First-principles data

- V_N defect in the interface region of Al₂SiO₅ on GaN(0001), 6.2 Å deep in GaN from interface 2, the N-polar (0001̄) face of GaN in contact with Al₂SiO₅, 4-fold Ga coordinated: TASK (remark: one site in one model; the same calculation in HSE06 missed its lab check) trap energy ET − EV for the +1/0 transition, with respect to the GaN valence band 2.54 eV, trap energy ET − EV for the 0/-1 transition, with respect to the GaN valence band 2.60 eV
- •N≡Ga3 dangling bond with an added F, near the interface of Al₂O₃ on GaN(0001), 1.3 Å deep in GaN, interface 2, N-face (0001̄) GaN/Al₂O₃: TASK (remark: one site in one model; a lower structure may be missing; the passivant doesn't stay bonded at the defect; the defect moves or rebonds away from this site; its depth differs with its charge; the same calculation in HSE06 missed its lab check) trap energy ET − EV for the -1/-2 transition, with respect to the GaN valence band 1.43 eV